Relaxed structures from a DFT study of an extra Cl atom in amorphous Al60Ti40

They can include metastable forms, forms that only their symmetry keeps from distorting, and reference structures, such as a clean host or a free molecule. Many lattices were held, and may come from another functional. Learned potentials proposed many of the starting structures, and made any amorphous part.

A cell of the glass with one added Cl atom (60 Al, 1 Cl and 40 Ti atoms), relaxed in r2SCAN:
101
Lattice="11.798 0.0492 0.2584 0.0473 12.0087 0.0142 0.26 0.0121 11.5591" pbc="T T T"
Ti 3.682 11.851 0.121
Ti 2.106 7.766 0.384
Al 6.164 10.443 0.526
Al 0.089 5.762 0.619
Ti 4.831 2.977 0.679
Al 0.684 0.41 0.753
Cl 6.979 3.859 0.964
Ti 2.697 4.76 1.179
Al 6.187 7.757 1.382
Ti 8.554 9.289 1.386
Al 11.001 8.179 1.501
Al 8.58 6.627 1.624
Al 1.086 9.876 1.631
Al 9.942 4.388 1.833
Al 3.883 9.699 1.885
Al 7.942 11.797 2.124
Al 2.69 2.13 2.184
Ti 5.674 5.224 2.223
Al 10.58 1.907 2.315
Ti 5.091 0.466 2.425
Ti 10.543 11.17 2.393
Al 3.687 6.948 2.533
Ti 7.665 2.316 2.558
Ti 0.61 3.927 2.786
Ti 1.009 6.846 2.904
Al 2.41 11.687 2.911
Al 6.37 9.937 3.153
Al 8.002 4.866 3.713
Ti 10.197 6.492 3.708
Ti 3.206 4.307 3.767
Ti 2.323 8.964 3.895
Al 5.412 2.812 4.008
Ti 7.475 7.534 3.955
Al 11.29 9.156 4.071
Al 8.778 10.082 4.095
Ti 0.283 1.205 4.213
Al 9.369 0.833 4.39
Ti 10.273 3.509 4.607
Al 4.92 8.143 4.64
Al 4.306 10.761 4.593
Ti 6.595 0.421 4.685
Al 5.571 5.556 4.799
Ti 3.261 1.343 4.944
Al 2.624 6.686 5.117
Al 0.185 5.583 5.181
Al 7.752 2.865 5.469
Al 1.478 10.938 5.457
Al 1.374 3.248 5.614
Ti 6.741 9.746 5.84
Al 9.396 8.214 6.005
Ti 9.064 5.484 6.12
Ti 0.571 8.291 6.102
Ti 10.406 10.908 6.196
Al 3.947 3.737 6.353
Ti 6.856 7.203 6.629
Ti 3.259 8.954 6.652
Ti 9.757 1.719 6.865
Al 5.043 11.653 6.858
Al 0.614 0.946 6.982
Al 4.329 6.331 7.067
Al 7.867 11.885 7.06
Al 6.406 4.593 7.151
Ti 6.063 2.018 7.424
Al 11.221 3.993 7.388
Ti 1.805 5.531 7.51
Al 3.164 1.646 7.764
Al 11.069 6.572 7.83
Al 8.064 9.451 8.054
Al 1.096 10.282 8.08
Al 5.411 8.892 8.188
Ti 8.729 3.938 8.419
Al 10.592 9.14 8.463
Al 8.609 6.679 8.681
Al 10.562 11.755 8.847
Al 1.382 3.288 8.905
Al 3.597 11.243 8.97
Ti 4.099 4.229 9.109
Al 5.961 6.312 9.092
Al 8.174 1.304 9.243
Al 3.216 7.436 9.194
Al 10.813 2.274 9.369
Ti 6.26 11.175 9.397
Ti 0.559 7.714 9.614
Ti 1.241 0.604 9.68
Al 4.864 1.516 9.811
Al 6.561 3.443 9.781
Ti 10.849 5.106 10.045
Al 1.968 5.433 10.282
Ti 7.122 8.374 10.352
Al 8.686 10.557 10.463
Al 2.068 10.049 10.582
Al 9.814 7.744 10.811
Al 4.584 9.125 10.788
Ti 7.663 5.66 11.024
Al 2.766 2.443 11.077
Al 9.191 3.191 11.105
Ti 11.308 10.192 11.188
Ti 4.747 6.313 11.401
Ti 10.033 0.624 11.552
Al 6.853 0.997 11.602
Ti 11.974 3.123 11.692

A cell of the glass with one added Cl atom (60 Al, 1 Cl and 40 Ti atoms), relaxed in r2SCAN:
101
Lattice="11.798 0.0492 0.2584 0.0473 12.0087 0.0142 0.26 0.0121 11.5591" pbc="T T T"
Ti 3.624 11.802 0.115
Ti 2.213 7.669 0.419
Al 6.133 10.411 0.508
Al 0.623 0.239 0.641
Al 0.069 5.595 0.604
Ti 4.649 2.696 1.141
Ti 2.638 4.654 1.13
Al 11.216 8.093 1.108
Al 5.983 7.763 1.298
Ti 8.566 9.168 1.323
Al 1.073 9.785 1.685
Al 9.761 4.169 1.773
Cl 8.646 6.775 1.82
Al 3.887 9.647 1.898
Ti 5.768 4.916 1.978
Al 2.211 2.046 2.055
Ti 7.495 2.478 2.108
Al 7.89 11.823 2.087
Al 10.665 1.821 2.305
Ti 10.451 11.115 2.305
Ti 5.043 0.363 2.427
Al 3.736 6.745 2.559
Ti 0.438 3.994 2.804
Ti 0.996 6.806 2.841
Al 2.408 11.636 2.931
Al 6.351 9.86 3.087
Ti 3.196 4.111 3.622
Ti 10.164 6.197 3.615
Al 10.791 8.725 3.71
Al 7.824 4.679 3.753
Al 5.517 2.807 3.933
Ti 7.485 7.472 3.865
Ti 2.388 8.908 3.954
Al 8.644 10.148 4.049
Al 0.285 10.637 4.13
Al 9.336 0.832 4.319
Ti 0.28 1.261 4.258
Ti 10.186 3.481 4.581
Al 5.444 5.559 4.59
Al 4.369 10.712 4.554
Ti 6.586 0.319 4.685
Al 4.933 8.104 4.652
Ti 3.298 1.412 4.815
Al 2.624 6.566 5.092
Al 11.926 5.626 5.42
Al 7.707 2.756 5.459
Al 1.351 3.278 5.666
Ti 6.732 9.712 5.84
Al 2.107 11.119 5.828
Al 9.317 8.137 5.921
Ti 0.528 8.376 5.876
Ti 9 5.377 6.139
Ti 10.108 10.865 6.186
Al 3.897 3.743 6.26
Ti 6.833 7.124 6.553
Ti 3.3 8.831 6.702
Ti 9.65 1.705 6.848
Al 4.962 11.601 6.842
Al 6.341 4.548 6.926
Al 0.487 0.971 6.999
Al 4.338 6.275 7.092
Al 7.739 11.879 7.11
Ti 5.981 2.011 7.417
Al 11.071 3.989 7.363
Ti 1.76 5.52 7.504
Al 11.077 6.626 7.702
Al 3.146 1.644 7.76
Al 8.081 9.437 8.056
Al 1.101 10.25 8.103
Al 5.458 8.757 8.197
Al 10.633 9.163 8.284
Ti 8.413 3.951 8.538
Al 8.638 6.682 8.629
Al 1.294 3.24 8.819
Al 10.439 11.765 8.797
Ti 4.192 4.141 8.984
Al 3.534 11.296 8.98
Al 6.163 6.08 9.104
Al 3.269 7.333 9.218
Al 8.024 1.326 9.267
Al 10.646 2.317 9.386
Ti 6.18 11.149 9.381
Ti 0.612 7.708 9.513
Ti 1.126 0.582 9.626
Al 4.962 1.579 9.864
Ti 10.841 5.125 9.927
Al 1.975 5.341 10.231
Ti 7.131 8.349 10.33
Al 9.843 7.934 10.539
Al 8.61 10.611 10.49
Al 2.063 9.975 10.573
Al 6.408 3.784 10.719
Al 4.583 9.085 10.76
Al 2.773 2.383 10.958
Ti 11.283 10.248 11.084
Al 8.982 3.268 11.158
Ti 7.997 5.916 11.223
Ti 4.829 6.095 11.32
Ti 9.988 0.66 11.533
Al 6.786 0.977 11.632
Ti 11.969 3.024 11.656

A cell of the glass after its guest was taken out (60 Al and 40 Ti atoms), relaxed in r2SCAN:
100
Lattice="11.798 0.0492 0.2584 0.0473 12.0087 0.0142 0.26 0.0121 11.5591" pbc="T T T"
Ti 3.658 11.795 0.116
Ti 2.087 7.658 0.359
Al 0.105 5.559 0.588
Al 6.143 10.358 0.562
Al 0.611 0.228 0.661
Ti 4.654 2.663 1.12
Ti 2.662 4.642 1.114
Al 11.023 7.944 1.17
Al 6.214 7.635 1.459
Ti 8.582 9.105 1.455
Al 9.806 4.283 1.642
Al 0.963 9.716 1.666
Al 3.882 9.579 1.878
Al 2.239 2.018 2.03
Ti 7.469 2.531 2.013
Ti 5.677 4.929 1.988
Al 7.868 11.845 2.113
Al 10.576 1.874 2.256
Ti 10.413 11.156 2.308
Ti 5.04 0.322 2.428
Al 3.721 6.789 2.507
Ti 0.476 3.961 2.79
Ti 0.979 6.814 2.837
Al 2.399 11.592 2.9
Al 6.35 9.853 3.131
Ti 10.152 6.247 3.424
Al 7.911 4.819 3.454
Ti 3.195 4.127 3.615
Al 10.635 8.733 3.66
Al 5.486 2.789 3.885
Ti 7.58 7.521 3.923
Ti 2.386 8.902 3.929
Al 8.616 10.242 4.12
Al 0.258 10.59 4.071
Ti 0.285 1.243 4.168
Al 9.327 0.868 4.312
Ti 10.213 3.512 4.529
Al 5.563 5.522 4.628
Al 4.953 8.066 4.643
Al 4.355 10.696 4.572
Ti 6.566 0.373 4.727
Ti 3.292 1.4 4.801
Al 2.62 6.567 5.081
Al 7.7 2.873 5.298
Al 11.856 5.67 5.376
Al 1.314 3.295 5.609
Ti 0.515 8.384 5.847
Al 2.043 11.107 5.784
Ti 6.715 9.684 5.879
Ti 8.951 5.42 6.02
Al 9.324 8.177 5.98
Ti 10.174 10.914 6.201
Al 3.868 3.765 6.255
Ti 6.867 7.127 6.648
Ti 3.306 8.829 6.696
Ti 9.554 1.747 6.827
Al 4.955 11.567 6.864
Al 0.438 0.99 6.966
Al 6.327 4.548 6.982
Al 4.343 6.283 7.107
Al 7.751 11.834 7.132
Ti 5.978 1.981 7.28
Al 11.05 4.005 7.326
Ti 1.753 5.526 7.485
Al 11.054 6.617 7.689
Al 3.149 1.639 7.753
Al 8.055 9.407 8.126
Al 1.095 10.261 8.093
Al 5.446 8.738 8.255
Al 10.622 9.157 8.311
Ti 8.439 3.961 8.487
Al 1.307 3.238 8.788
Al 8.685 6.645 8.767
Al 10.402 11.761 8.812
Ti 4.238 4.136 8.994
Al 3.551 11.329 9.012
Al 7.996 1.358 9.246
Al 6.205 6.056 9.193
Al 3.238 7.376 9.21
Al 10.648 2.311 9.34
Ti 6.203 11.129 9.434
Ti 0.591 7.71 9.502
Ti 1.115 0.586 9.624
Al 5.048 1.614 9.824
Ti 10.902 5.09 9.933
Al 2.006 5.332 10.204
Ti 7.141 8.293 10.442
Al 9.822 7.961 10.642
Al 2.074 9.994 10.575
Al 8.629 10.543 10.569
Al 6.45 3.881 10.849
Al 4.579 9.051 10.809
Al 2.821 2.365 10.904
Al 9 3.241 11.108
Ti 11.318 10.216 11.128
Ti 4.801 6.197 11.367
Ti 9.985 0.647 11.502
Al 6.792 0.934 11.623
Ti 12.016 2.975 11.622
Ti 8.224 5.932 11.661

A cell of the glass with one added Cl atom (60 Al, 1 Cl and 40 Ti atoms), relaxed in r2SCAN:
101
Lattice="11.6232 -0.1235 -0.0009 -0.1249 11.9478 0.0285 -0.003 0.0276 11.9015" pbc="T T T"
Al 3.68 2.127 0.142
Al 4.946 6.191 0.073
Ti 9.988 6.208 0.09
Cl 6.793 3.418 0.188
Al 8.536 1.468 0.692
Al 0.845 5.138 0.81
Al 7.433 6.554 1.035
Al 1.164 2.408 1.134
Ti 2.073 9.686 1.306
Ti 3.327 4.382 1.44
Al 3.982 11.832 1.414
Al 4.806 9.019 1.497
Al 2.871 7.135 1.708
Al 0.56 11.784 1.671
Ti 5.778 2.087 1.82
Al 10.977 8.806 1.84
Ti 8.016 9.097 1.775
Al 9.618 11.24 1.772
Al 6.672 11.499 1.92
Al 10.258 4.519 2.39
Ti 10.523 1.728 2.606
Ti 5.479 6.533 2.74
Al 9.261 6.831 2.722
Al 3.254 2.017 2.885
Ti 0.513 6.637 3.041
Ti 0.987 3.817 3.396
Al 7.842 1.56 3.617
Al 5.007 3.746 3.643
Ti 7.542 4.778 3.608
Al 3.574 10.5 3.627
Al 6.042 9.562 3.765
Al 3.082 5.506 3.897
Al 1.512 8.906 3.908
Ti 11.409 10.72 4.041
Ti 5.364 0.75 4.247
Al 1.018 1.327 4.167
Ti 8.376 10.712 4.188
Ti 3.937 7.933 4.317
Al 10.202 8.406 4.439
Al 9.446 3.219 4.794
Ti 7.502 7.592 4.753
Ti 10.295 5.703 4.877
Al 10.05 0.712 5.013
Al 5.501 5.603 5.329
Al 2.98 0.129 5.497
Ti 2.93 3.061 5.477
Al 1.173 5.17 5.578
Ti 6.49 3.059 5.827
Ti 0.588 7.645 6.14
Ti 5.055 10.55 6.138
Ti 0.069 2.919 6.292
Al 8.003 5.471 6.25
Ti 7.49 0.57 6.392
Al 2.83 9.207 6.387
Ti 10.028 10.22 6.437
Al 0.651 0.076 6.48
Al 3.216 6.363 6.647
Al 5.418 7.838 6.61
Al 7.502 9.769 6.572
Al 4.76 1.239 6.924
Al 9.515 7.523 6.894
Al 10.954 5.248 7.429
Al 10.034 0.841 7.49
Ti 8.867 3.226 7.477
Al 4.375 3.909 7.681
Al 0.661 9.69 7.714
Al 2.016 1.888 7.957
Ti 1.851 4.597 8.223
Ti 2.91 11.297 8.312
Al 6.735 4.761 8.35
Ti 7.285 7.934 8.484
Al 6.628 2.124 8.63
Al 4.588 9.135 8.709
Al 2.03 7.48 8.838
Al 6.441 11.123 8.892
Al 9.14 10.146 9.048
Al 10.955 2.71 9.144
Al 9.154 5.769 9.11
Ti 4.716 6.507 9.191
Ti 0.055 11.851 9.182
Ti 10.867 7.886 9.29
Al 4.046 1.507 9.563
Ti 8.757 0.833 9.718
Al 0.064 5.441 10.101
Al 1.442 9.765 10.178
Ti 8.291 3.443 10.3
Ti 5.032 3.877 10.443
Ti 1.66 3.068 10.545
Al 7.077 6.105 10.486
Al 2.752 5.546 10.745
Al 4.31 10.855 10.804
Al 8.699 8.327 10.927
Ti 6.088 8.67 11.012
Ti 3.429 8.348 11.114
Ti 2.003 0.199 11.183
Ti 6.244 1.025 11.219
Ti 10.756 10.1 11.391
Ti 10.937 0.932 11.517
Al 7.999 10.857 11.487
Al 0.748 7.744 11.759
Al 10.52 3.488 11.868

A cell of the glass with one added Cl atom (60 Al, 1 Cl and 40 Ti atoms), relaxed in r2SCAN:
101
Lattice="11.6232 -0.1235 -0.0009 -0.1249 11.9478 0.0285 -0.003 0.0276 11.9015" pbc="T T T"
Al 3.744 2.164 0.062
Al 5.531 4.91 0.13
Ti 10.064 6.382 0.192
Al 7.298 6.94 0.536
Al 8.454 1.693 0.665
Al 0.805 5.148 0.836
Ti 2.312 9.701 1.084
Al 1.136 2.399 1.155
Al 7.999 4.439 1.165
Al 4.226 11.835 1.233
Ti 5.969 2.434 1.545
Ti 3.242 4.304 1.506
Al 5.1 8.816 1.529
Al 2.992 7.071 1.666
Al 0.629 11.765 1.73
Al 11.063 8.784 1.793
Ti 8.133 9.13 1.773
Al 6.794 11.59 1.835
Al 9.705 11.354 1.942
Al 10.296 4.594 2.481
Ti 10.443 1.913 2.648
Ti 5.638 6.17 2.562
Al 8.822 6.645 2.722
Al 3.286 1.865 2.775
Ti 0.454 6.684 3.07
Ti 1.027 3.834 3.38
Al 3.706 10.528 3.419
Al 7.857 1.589 3.615
Al 4.973 3.636 3.647
Al 1.709 8.882 3.693
Al 6.123 9.742 3.728
Ti 7.573 4.491 3.853
Al 3.094 5.558 3.889
Ti 5.414 0.786 4.141
Al 0.946 1.328 4.107
Ti 11.46 10.576 4.077
Ti 4.178 7.949 4.239
Ti 8.371 10.783 4.237
Al 10 8.378 4.334
Ti 7.387 7.645 4.798
Ti 10.181 5.669 4.933
Al 10.145 0.651 4.989
Al 9.442 3.108 5.037
Al 5.465 5.633 5.244
Al 2.959 0.089 5.258
Ti 2.829 2.974 5.33
Al 1.106 5.167 5.596
Ti 6.436 3.099 5.927
Ti 0.493 7.691 5.993
Ti 5.012 10.564 6.039
Al 2.725 9.296 6.154
Ti 7.455 0.614 6.347
Ti 0.074 2.937 6.429
Al 7.869 5.574 6.399
Ti 10.004 10.232 6.443
Al 0.672 0.129 6.467
Al 3.106 6.542 6.529
Al 7.465 9.814 6.637
Al 5.456 7.8 6.684
Al 4.673 1.258 6.822
Al 9.478 7.551 6.899
Al 4.297 4.095 7.299
Al 9.975 0.911 7.472
Al 10.842 5.302 7.521
Ti 8.747 3.322 7.615
Al 0.648 9.689 7.696
Al 2.134 2.038 7.961
Ti 2.808 11.355 8.025
Ti 1.864 4.714 8.242
Al 6.623 4.816 8.506
Al 6.5 2.127 8.575
Ti 7.346 7.976 8.555
Al 4.296 9.163 8.562
Al 6.131 11.226 8.669
Ti 4.456 6.354 8.947
Al 1.934 7.426 8.893
Al 9.055 10.201 9.065
Al 10.826 2.729 9.226
Ti 0.062 11.896 9.162
Ti 10.828 7.893 9.266
Al 9.027 5.749 9.42
Al 3.985 1.231 9.519
Ti 8.623 0.901 9.664
Ti 4.581 3.708 9.964
Al 0.072 5.518 10.148
Al 1.64 9.781 10.118
Ti 1.565 3.07 10.53
Ti 7.798 3.434 10.544
Cl 5.957 7.438 10.457
Al 4.051 10.822 10.677
Al 2.778 5.527 10.849
Al 8.853 8.519 11.003
Ti 6.221 0.889 11.12
Ti 3.667 8.15 11.062
Ti 6.36 9.727 11.082
Ti 1.885 0.271 11.248
Ti 10.999 10.173 11.416
Ti 10.869 0.998 11.564
Al 8.476 11.124 11.641
Al 0.896 7.757 11.675
Al 10.349 3.601 11.845

A cell of the glass with one added Cl atom (60 Al, 1 Cl and 40 Ti atoms), relaxed in r2SCAN:
101
Lattice="11.991 -0.2437 -0.1009 -0.2432 12.0765 0.072 -0.0909 0.0735 11.3782" pbc="T T T"
Ti 6.617 4.62 0.135
Al 0.463 5.853 0.128
Ti 5.195 1.812 0.187
Ti 10.533 10 0.376
Ti 2.684 7.254 0.673
Al 3.735 9.644 0.842
Al 5.872 11.344 0.791
Al 0.702 3.078 0.928
Al 7.824 9.312 0.855
Al 1.107 9.493 0.991
Ti 5.714 7.589 1.174
Al 3.257 0.159 1.252
Al 8.351 6.446 1.522
Ti 0.592 0.32 1.815
Al 4.469 5.381 1.781
Ti 11.269 7.179 1.787
Al 7.584 1.115 1.931
Ti 10.206 1.872 1.896
Al 8.36 3.78 2.111
Al 10.904 4.519 2.067
Ti 3.114 2.796 2.155
Al 9.394 11.315 2.379
Al 5.728 3.103 2.466
Ti 1.857 5.299 2.526
Al 5.266 9.848 2.811
Al 11.675 9.777 2.888
Al 9.393 8.584 3.088
Al 1.562 7.879 3.172
Ti 2.594 10.352 3.249
Ti 5.208 0.465 3.268
Al 0.472 2.974 3.423
Ti 6.707 5.374 3.573
Ti 4.19 7.567 3.62
Al 6.908 8.018 3.598
Al 2.311 0.929 3.807
Al 9.42 6.043 3.947
Al 11.221 0.629 4.056
Al 4.143 4.81 4.255
Ti 8.634 0.565 4.539
Ti 9.796 3.212 4.466
Al -0.053 5.507 4.496
Al 7.063 2.757 4.606
Cl 6.588 11.2 4.557
Ti 11.625 8.067 4.934
Al 9.884 10.245 5.017
Ti 4.319 2.236 5.123
Al 0.555 10.997 5.264
Ti 2.115 3.651 5.398
Al 2.299 6.437 5.371
Ti 5.275 9.507 5.548
Al 2.547 9.08 5.588
Al 3.445 11.66 5.683
Al 5.728 6.776 5.773
Ti 8.432 7.896 5.878
Al 11.758 2.605 6.149
Ti 7.919 4.99 6.254
Ti 6.209 0.481 6.366
Al 1.704 1.107 6.422
Al 10.438 6.173 6.396
Ti 10.614 0.288 6.634
Al 8.471 2.241 6.699
Al 8.189 10.568 6.986
Al 5.919 3.162 7.084
Ti 3.858 4.99 7.087
Al 0.831 5.149 7.209
Ti 10.49 8.882 7.45
Al 0.992 8.03 7.479
Ti 3.849 7.766 7.566
Ti 10.236 3.91 7.914
Al 6.536 8.544 7.859
Al 4.17 10.422 7.89
Ti 4.04 1.274 7.958
Ti 1.222 10.778 7.955
Al 6.118 5.859 8.22
Al 2.313 3.305 8.343
Ti 8.79 6.561 8.418
Ti 0.366 1.445 8.597
Al 9.53 1.451 8.949
Al 7.836 4.022 8.938
Al 11.313 6.14 8.944
Al 6.463 11.184 8.857
Al 10.577 11.063 9.118
Al 6.583 1.617 9.171
Al 2.039 6.362 9.36
Al 4.736 3.618 9.499
Ti 8.473 9.443 9.528
Al 2.688 9.141 9.792
Al 0.215 3.843 9.852
Ti 0.052 8.83 9.963
Al 4.544 6.523 10.234
Al 3.84 11.682 10.227
Ti 5.415 9.252 10.313
Al 7.2 7.144 10.457
Ti 2.301 1.818 10.597
Al 0.865 11.476 10.607
Al 11.123 1.04 10.937
Ti 9.618 4.837 10.893
Al 9.797 7.536 10.851
Ti 8.255 11.874 11.04
Ti 8.266 2.496 11.091
Ti 2.755 4.488 11.26

A cell of the glass after its guest was taken out (60 Al and 40 Ti atoms), relaxed in r2SCAN:
100
Lattice="11.991 -0.2437 -0.1009 -0.2432 12.0765 0.072 -0.0909 0.0735 11.3782" pbc="T T T"
Ti 5.241 1.759 0.087
Ti 6.578 4.863 0.147
Al 0.476 5.799 0.145
Ti 10.598 10.059 0.524
Ti 2.668 7.231 0.695
Al 7.87 9.405 0.751
Al 3.763 9.614 0.904
Al 0.838 3.03 0.996
Al 1.134 9.424 1.036
Al 6.011 11.362 0.954
Ti 10.149 2.117 1.156
Ti 5.728 7.696 1.199
Al 3.549 0.162 1.405
Al 8.35 6.587 1.484
Ti 0.857 0.195 1.802
Al 4.447 5.432 1.811
Ti 11.249 7.229 1.76
Al 7.791 1.12 2.099
Al 8.444 3.946 2.142
Al 11.033 4.484 2.1
Ti 3.251 2.821 2.155
Al 5.918 3.13 2.245
Ti 1.841 5.215 2.567
Al 9.949 11.818 2.606
Al 11.751 9.795 2.942
Al 5.085 9.982 2.995
Al 9.416 8.75 3.068
Al 1.508 7.828 3.208
Ti 2.49 10.384 3.296
Ti 5.504 0.565 3.445
Al -0.022 2.358 3.367
Ti 6.665 5.479 3.541
Ti 7.542 10.683 3.479
Ti 4.125 7.525 3.638
Al 6.848 8.097 3.627
Al 2.396 1.011 3.873
Al 9.402 6.208 3.904
Al 4.004 4.715 4.249
Al -0.063 5.727 4.471
Al 7.065 2.851 4.558
Ti 9.889 3.511 4.57
Al 8.806 0.782 4.71
Ti 11.676 8.273 5.048
Al 9.962 10.485 5.109
Al 0.614 11.166 5.225
Ti 4.263 2.291 5.347
Ti 1.625 3.532 5.328
Al 2.324 6.421 5.348
Ti 5.376 9.548 5.509
Al 2.606 9.123 5.616
Al 3.707 11.675 5.585
Al 11.284 1.438 5.8
Al 5.723 6.79 5.79
Ti 8.446 8.035 5.806
Ti 7.965 5.085 6.205
Ti 6.401 0.585 6.251
Al 10.468 6.257 6.383
Al 7.732 10.483 6.437
Al 2.018 1.069 6.507
Al 8.513 2.464 6.764
Ti 3.913 4.908 7.038
Al 6.012 3.245 7.101
Al 1.04 5.241 7.272
Ti 10.717 3.687 7.447
Al 0.975 7.972 7.5
Ti 10.506 8.926 7.468
Ti 3.806 7.732 7.579
Ti 9.472 0.155 7.661
Al 6.478 8.511 7.866
Al 4.186 10.398 7.865
Ti 1.258 10.617 7.901
Ti 4.268 1.216 8.037
Al 2.305 3.18 8.251
Al 6.16 5.84 8.26
Ti 0.259 1.336 8.408
Ti 8.795 6.728 8.376
Al 6.553 11.242 8.693
Al 8.108 4.157 8.876
Al 11.277 5.978 8.945
Al 6.96 1.631 8.953
Al 10.823 10.848 9.284
Ti 8.524 9.561 9.363
Al 4.927 3.618 9.517
Al 2.027 6.416 9.452
Al 9.78 2.185 9.55
Al 2.747 9.105 9.823
Al 0.23 3.706 9.895
Ti 0.118 8.685 10.036
Al 4.555 6.637 10.224
Ti 5.438 9.398 10.299
Al 3.877 11.633 10.277
Al 7.16 7.337 10.397
Ti 2.417 1.731 10.605
Al 1.105 11.328 10.585
Al 9.77 7.584 10.812
Ti 8.595 -0.058 10.887
Al 11.543 0.78 10.864
Ti 9.709 4.732 10.994
Ti 2.814 4.455 11.236
Ti 7.737 2.693 11.251

A cell of the glass after its guest was taken out (60 Al and 40 Ti atoms), relaxed in r2SCAN:
100
Lattice="11.991 -0.2437 -0.1009 -0.2432 12.0765 0.072 -0.0909 0.0735 11.3782" pbc="T T T"
Ti 9.827 -0.121 -0.046
Ti 6.582 4.781 0.011
Ti 5.166 1.512 0.125
Al 0.582 5.88 0.164
Ti 10.707 9.765 0.637
Al 7.851 9.527 0.831
Al 0.86 3.116 0.852
Ti 2.774 7.399 0.87
Al 1.419 9.713 1.201
Al 5.218 10.825 1.188
Al 3.093 0.098 1.256
Ti 5.606 7.902 1.272
Al 8.299 6.533 1.477
Ti 0.302 0.427 1.628
Ti 11.299 7.232 1.722
Al 4.517 5.475 1.839
Al 7.534 0.827 1.87
Ti 10.12 1.862 1.978
Al 8.336 3.834 2.024
Al 10.919 4.532 1.971
Al 5.819 3.12 2.124
Ti 3.142 2.74 2.232
Ti 1.867 5.299 2.595
Al 9.461 11.239 2.555
Al 9.4 8.513 3.05
Ti 5.108 0.584 3.208
Al 1.577 7.976 3.248
Ti 3.58 10.01 3.151
Al 0.406 2.905 3.319
Al -0.127 10.136 3.276
Ti 6.716 5.411 3.533
Al 6.744 10.664 3.505
Al 2.142 0.635 3.68
Ti 4.144 7.4 3.744
Al 6.809 8.072 3.674
Al 9.384 5.982 3.919
Al 11.311 0.508 4.19
Al 4.21 4.669 4.325
Ti 9.768 3.186 4.438
Ti 8.589 0.521 4.504
Al 6.914 2.72 4.483
Al -0.133 5.405 4.493
Ti 11.398 7.877 4.917
Al 9.782 10.147 5.017
Ti 3.986 2.09 5.148
Ti 1.951 3.681 5.279
Al 2.17 6.427 5.389
Al 2.535 9.064 5.524
Ti 5.306 9.505 5.559
Al 3.384 11.548 5.567
Al 5.692 6.713 5.852
Ti 8.366 7.751 5.85
Ti 6.126 0.437 6
Al 0.167 10.531 5.998
Ti 7.797 4.89 6.239
Al 1.48 0.925 6.337
Al 11.64 2.535 6.308
Al 10.306 5.943 6.45
Al 7.906 10.485 6.638
Al 8.4 2.194 6.687
Ti 10.463 0.113 6.762
Al 5.728 3.145 6.925
Ti 3.674 4.972 7.119
Al 0.771 5.132 7.241
Al 0.886 8.164 7.494
Ti 10.298 8.772 7.458
Ti 3.73 7.694 7.572
Ti 3.954 1.03 7.848
Al 3.914 10.27 7.833
Al 6.519 8.418 7.888
Al 2.169 2.974 7.95
Ti 10.221 3.721 8.234
Al 5.949 5.753 8.324
Ti 1.372 10.96 8.291
Ti 8.631 6.417 8.448
Al 6.185 11.128 8.37
Ti 0.122 1.412 8.86
Al 6.414 1.571 8.902
Al 7.686 3.919 8.877
Al 9.112 0.916 8.959
Al 11.229 6.153 8.991
Al 10.756 10.766 9.186
Al 4.643 3.446 9.444
Al 2.012 6.457 9.426
Ti 8.344 9.779 9.471
Al 0.588 3.998 9.755
Al 2.804 9.118 10.032
Ti 0.244 8.683 10.235
Al 3.681 11.582 10.154
Al 4.502 6.778 10.313
Ti 5.44 9.448 10.287
Ti 2.44 1.821 10.439
Al 7.133 7.369 10.48
Al 10.579 2.381 10.714
Al 9.732 7.662 10.687
Al 0.744 11.523 10.77
Al 6.896 11.844 10.79
Ti 9.422 4.904 10.892
Ti 7.919 2.404 11.054
Ti 2.897 4.55 11.298
